[DFT-r2SCAN] Er2CuGe6 (Amm2, #38): permittivity at 633 nm (ε1) = -5.4, permittivity at 633 nm (ε2) = 24